Computed values

Formula & System & Theory & Remark & Transition-state destabilisation relative to the clean surface, both energies referenced to the gas (positive = less stable) [eV] \\
\hline
reaction Ru(Me-amd)2(CO)2* → Ru(Me-amd)(CO)2* + Me-amd* on Al-terminated RuAl(100) precovered with 2.5 CH3 per nm² & 1.61 nm² cell, Me-amd: N,N'-dimethylacetamidinate & RPBE//rev-vdW-DF2 & the barrier may be far too high, as the path may not begin at the reactant's lowest pose; the clean surface was searched harder than the layer; DFT didn't follow the whole path; the clean surface's value is doubtful; it binds differently on the clean surface & -0.34 \\
reaction Ir(MeCp)(cod)* → Ir(cod)* + (MeCp)* on Ir(211) precovered with 5.5 H per nm² & 1.82 nm² cell, cod: 1,5-cyclooctadiene & RPBE//rev-vdW-DF2 & it binds differently on the clean surface & 1.03 \\
the reaction AlH3(N(CH3)3)* → AlH2(N(CH3)3)* + H* on Al/Ni-terminated NiAl(110) precovered with 2.4 dmap per nm² & 1.64 nm² cell, dmap: 1-dimethylamino-2-propoxide & optB88-vdW//rev-vdW-DF2 & the same calculation in rev-vdW-DF2 missed its lab check on clean surfaces' barriers; the layer has a lower arrangement that the search missed; the clean surface's cell may differ in width & 0.05 \\
the reaction CH3CH(CH3)OH* → CH3C(CH3)OH* + H* on Ru(0001) precovered with 1.9 (MeCp) per nm² & 1.59 nm² cell & rev-vdW-DF2 & this method missed its lab check on clean surfaces' barriers; the clean surface's cell may differ in width & 0.24 \\
dissociation of adsorbed H$_{2}$ into 2 adsorbed H on Al-terminated Al$_{3}$Ta(110) precovered with I at 2.9 atoms/nm² & 1.4 nm² cell & optB88-vdW//rev-vdW-DF2 & the same calculation in rev-vdW-DF2 missed its lab check on clean surfaces' barriers; the saddle is mainly another motion than the bond's breaking; it binds differently on the clean surface & -0.30 \\
reaction Al(CH3)2Cl* → Al(CH3)2* + Cl* on Al-terminated γ-TiAl(110) precovered with 7.3 Br per nm² & 1.37 nm² cell & RPBE//rev-vdW-DF2 & the layer has a lower arrangement that the search missed; the surface itself rearranges; may include a further rebuilding of the surface; it binds differently on the clean surface & 0.64 \\
reaction Rh(acac)(cod)* → Rh(CH3C(O)CHC(CH2)O)(cod)* + H* on Rh(211) precovered with 11.2 H per nm² & 1.78 nm² cell, acac: acetylacetonate, cod: 1,5-cyclooctadiene & rev-vdW-DF2 & this method missed its lab check on clean surfaces' barriers; the clean surface was searched harder than the layer; it binds differently on the clean surface & 1.45 \\
elementary step CoH(PF$_{3}$)$_{4}$* → Co(PF$_{3}$)$_{4}$* + H* on CoSi(100) (Co/Si termination, Si precoverage 14.1 nm⁻²) & 1.56 nm² cell & RPBE//rev-vdW-DF2 & the surface itself rearranges; the clean surface's value is doubtful & -0.13 \\
splitting of AlH(CH$_{3}$)$_{2}$* into AlH(CH$_{3}$)* and CH$_{3}$* on the aluminum-terminated (001) face of theta-CuAl$_{2}$ after preadsorption of 6.8 iodine atoms per square nanometer & 1.46 nm² cell & RPBE//rev-vdW-DF2 & the surface itself rearranges; it binds differently on the clean surface & 1.91 \\
the reaction AlCl3* → AlCl2* + Cl* on Al/Co-terminated CoAl(110) precovered with 14.3 Al per nm² & 0.91 nm² cell & optB88-vdW//rev-vdW-DF2 & the same calculation in rev-vdW-DF2 missed its lab check on clean surfaces' barriers; the clean surface's value is doubtful & -0.69 \\
the reaction SiH2Cl2* → SiH2Cl* + Cl* on Si-terminated Mo3Si(110) precovered with 8.9 Cl per nm² & 1.35 nm² cell & r²SCAN+rVV10//rev-vdW-DF2 & the same calculation in rev-vdW-DF2 missed its lab check on clean surfaces' barriers; the layer rearranges into a higher form than its reference, and a lower one may exist; DFT didn't follow the whole path; it binds differently on the clean surface & 4.19 \\
CH$_{3}$CH$_{2}$I(a) → CH$_{2}$CH$_{2}$I(a) + H(a) on the Mo(110) surface with a preadsorbed fluorine density of 10.7 atoms/nm² & 1.12 nm² cell & rev-vdW-DF2 & this method missed its lab check on clean surfaces' barriers; the layer has a lower arrangement that the search missed; the barrier may be too high, as the path starts above the reactants' lowest state; the layer rearranges into a higher form than its reference, and a lower one may exist; the clean surface's value is doubtful & 1.30 \\
reaction Ni(iPr-dad)2* → Ni(iPr-dad)* + iPr-dad* on Ni/Si-terminated NiSi(111) precovered with 2.6 H per nm² & 1.54 nm² cell, iPr-dad: 1,4-diisopropyl-1,4-diazabutadiene & RPBE//rev-vdW-DF2 & the layer rearranges into a higher form than its reference, and a lower one may exist; the clean surface's value is doubtful; DFT didn't follow the whole path; the saddle is mainly another motion than the bond's breaking; it binds differently on the clean surface & 1.08 \\
SiHCl$_{3}$(ad) → SiCl$_{3}$(ad) + H(ad) on Ni-terminated δ-Ni$_{2}$Si(100) (axis lengths b < a < c) with Ni precoverage 22.9 nm⁻² & 1.05 nm² cell & rev-vdW-DF2 & this method missed its lab check on clean surfaces' barriers; the saddle is mainly another motion than the bond's breaking; it binds differently on the clean surface & 0.56 \\
SiH$_{2}$Cl$_{2}$(ads) → SiHCl$_{2}$(ads) + H(ads) on Si-terminated IrSi(011), axes b < a < c, at an F precoverage of 5.1 nm⁻² & 1.57 nm² cell & r²SCAN+rVV10//rev-vdW-DF2 & the same calculation in rev-vdW-DF2 missed its lab check on clean surfaces' barriers; the clean surface's value is doubtful & -0.13 \\
reaction SiH3N(CH3)2* → SiH2N(CH3)2* + H* on Si-terminated C54-TiSi2(111) precovered with 3.9 (Cp) per nm² & 1.82 nm² cell & rev-vdW-DF2 & this method missed its lab check on clean surfaces' barriers; the layer has a lower arrangement that the search missed; getting through the layer probably has a higher barrier; it binds differently on the clean surface; the clean surface's cell may differ in width & 1.20 \\
reaction Si2H6* + F* → SiH3SiH2* + HF* on Ru/Si-terminated CsCl-type RuSi(110) precovered with 12.3 F per nm² & 0.97 nm² cell & optB88-vdW//rev-vdW-DF2 & the same calculation in rev-vdW-DF2 missed its lab check on clean surfaces' barriers; the layer has a lower arrangement that the search missed; the surface itself rearranges; the layer rearranges into a lower form than its reference; may include a further rebuilding of the surface; only an estimate, as no saddle converged; it binds differently on the clean surface & 2.50 \\
reaction Al(C2H5)* → Al* + C2H5* on Al-terminated Al3Ti(110) precovered with 10.7 C per nm² & 1.4 nm² cell & r²SCAN+rVV10//rev-vdW-DF2 & the same calculation in rev-vdW-DF2 missed its lab check on clean surfaces' barriers; the layer has a lower arrangement that the search missed; the surface itself rearranges; may include a further rebuilding of the surface & -1.49 \\
reaction Sc(MeCp)3* → Sc(MeCp)2* + (MeCp)* on Al/Sc-terminated Al3Sc(111) precovered with 2.5 CH3CH(CH2)CH3 per nm² & 2.03 nm² cell & RPBE//rev-vdW-DF2 & the barrier may be too high, as the path starts above the reactants' lowest state; only an estimate, as no saddle converged; the clean surface's value is doubtful & 1.64 \\
reaction H$_{2}$* → 2 H* on Si-terminated tetragonal WSi$_{2}$(112) precovered with 9.6 Cl per nm² & 1.24 nm² cell & optB88-vdW//rev-vdW-DF2 & the same calculation in rev-vdW-DF2 missed its lab check on clean surfaces' barriers; the barrier may be far too high, as the path may not begin at the reactant's lowest pose; the saddle has no imaginary mode on a rigid slab; the surface itself rearranges; counts from the reactant's rearranged layer; the search may have missed a lower arrangement of the layer; may include a further rebuilding of the surface; DFT didn't follow the whole path; it binds differently on the clean surface & 0.00 \\
the reaction Ta(Cp)* → Ta* + (Cp)* on Si-terminated TaSi2(10-12) precovered with 15.7 Si per nm² & 1.53 nm² cell & RPBE//rev-vdW-DF2 & the layer has a lower arrangement that the search missed; the layer is metastable; DFT didn't follow the whole path; the clean surface's value is doubtful & 1.12 \\
dissociation of adsorbed NiCl$_{2}$ into adsorbed NiCl and adsorbed Cl on the Si-terminated (111) surface of NiSi$_{2}$ precovered with 8.7 Cl per nm² & 1.15 nm² cell & optB88-vdW//rev-vdW-DF2 & the same calculation in rev-vdW-DF2 missed its lab check on clean surfaces' barriers; the saddle has no imaginary mode on a rigid slab; the surface itself rearranges & 2.83 \\
surface step Mo(C$_{6}$H$_{6}$)$_{2}$* → Mo(C$_{6}$H$_{6}$)* + C$_{6}$H$_{6}$* on Si-terminated tetragonal MoSi$_{2}$(112) with a preadsorbed Mo coverage of 19.4 nm⁻² & 1.65 nm² cell & optB88-vdW//rev-vdW-DF2 & the same calculation in rev-vdW-DF2 missed its lab check on clean surfaces' barriers; the barrier may be far too high, as the path may not begin at the reactant's lowest pose; the surface itself rearranges; the clean surface's value is doubtful; only an estimate, as no saddle converged; it binds differently on the clean surface & -5.42 \\